Calculated properties

| Compound | Space group | Case | Functional | Remark | Result |
|---|---|---|---|---|---|
| Aurivillius-phase strontium bismuth tantalum oxide | Cmc2_1 | W_Sr | HSE06 | - | shortest W–O bond length, q = +1 2.06 Å; displacement of W from the lattice site in charge state +1 1.12 Å |
| monoclinic gallium sesquioxide | - | Ti_Ga-Li_Ga pair, charge +2, spin 3/2, on the Ga site with 4 O at a mean 1.84 Å and the Ga site with 6 O at a mean 2.00 Å, about Cs symmetry, nucleus: O with 1 Li at 1.89 Å and 2 Ga at 1.89 to 2.01 Å, 2.99 Å from the atom with the most spin, mean of 2 alike | r²SCAN on HSE06 geometries | the ground state is unsure; in a test radical the isotropic part was over 25% off the all-electron value | ¹⁷O A_iso -34.3 MHz; electron–nuclear dipolar coupling constant T for ¹⁷O (A∥ = A_iso + 2T) -38.3 MHz |
| α-quartz GeO2 | P3121 | Rh on Ge's site | DD-RSH-CAM | the carriers may be the host's own; a charge may not be stable; a further charge may be stable | highest stable charge q 5 e |
| a-InZnO (In:Zn = 2:1) | - | O atom (bonded to 4 In; 3.10 Å from the defect) at an O vacancy (charge +2; the missing O was bonded to 2 In and 2 Zn; nearest metals Zn at 2.0 Å, In at 2.2 Å, Zn at 2.3 Å, In at 2.4 Å and In at 3.6 Å) | r²SCAN | not checked against measurements; a learned potential made the glass; includes a lasting rearrangement of the glass; without the cell's charged background, about 0.2 eV higher per unit of positive charge; with the core hole its sign may differ | initial-state ΔBE(O 1s) vs. the O mean in the defect-free film -0.34 eV; initial-state ΔBE(O 1s) vs. the same atom without the defect -0.11 eV |
| protonolysis reaction Al(CH3)2Cl + (CH3)3CNH2 → Al((CH3)3CNH)(CH3)2 + HCl in the gas phase | - | - | collision-limit rate theory on ωB97M-V//ωB97X-D3(BJ) | this method missed its lab check on rates; no saddle was found, and the real rate may be far lower | decadic logarithm of an upper limit on the probability that a collision results in reaction at 100 °C in the high-pressure limit -12.4; decadic logarithm of an upper limit on the probability that a collision results in reaction at 200 °C in the high-pressure limit -10.2; decadic logarithm of an upper limit on the probability that a collision results in reaction at 300 °C in the high-pressure limit -8.7; decadic logarithm of an upper limit on the probability that a collision results in reaction at 400 °C in the high-pressure limit -7.7 |
| (001)-oriented anatase-phase TiO2 with HF adsorbed on its previously bare surface at an areal density of 0.8 nm⁻² | - | simulation cell with a 1.28 nm² cross-section parallel to the surface | rev-vdW-DF2//r²SCAN+rVV10 | a rebuilt layer, which a real surface needn't reach; the starting surface has a lower form | E_vac(modified) − E_vac(unmodified), each relative to the potential deep in the slab 0.46 eV |
| gas-phase dissociation SeMe(OtBu) → Se(OtBu) + CH3 | - | - | CCSD(T)//ωB97X-D3(BJ) | not checked against measurements | BDE(0 K) 2.51 eV |
| ceria (ceric oxide) | Fm-3m | Ag_i | r²SCAN | - | Bader charge of the Ag atom in charge state +2 0.85 e; Bader charge of the Ag atom in charge state +1 0.65 e |
| ordered In0.25Al0.75As | P-43m | Ca_In, ordered structure, atoms exchanged with the bulk elements | rev-vdW-DF2 with HSE06 band edges | not checked against measurements | defect formation energy with E_F halfway between the VBM and CBM -0.26 eV; thermodynamically stable charge state at E_F = E_VBM + E_g/2 -1 e |
| 1L-TaOF2 in the NbOI2-type phase | - | without the polar distortion, lattice held at that of the polar form | PBEsol | not checked against measurements; it has no polar well | energy difference ΔE (this structure minus the polar one) 0.0 meV per 8-atom cell |
| initially bare GaN(10-10), after replacing 6.1 N per nm² by 3 F each | - | reaction N(surface) + 3/2 F2(g) → 3 F(surface) + 1/2 N2(g), 0.99 nm² cell | r²SCAN+rVV10 | not checked against measurements; a rebuilt layer, which a real surface needn't reach | average reaction energy from zero to this coverage -10.81 eV |
| Si dangling bond back-bonded to two Si and one O near the HfSiO4/Si(001) interface | - | 0.6 Å into the Si from interface 2, the lower (001) face of Si against HfSiO4, total charge 0, reaction: Si-Cl + H2O → Si-OH + HCl | HISS | one path at one site in one model; more than one step, with one saddle converged; not checked against measurements | energy at the top of the reaction barrier, taking the isolated uncharged passivated site plus H2O in vacuum as zero 0.79 eV |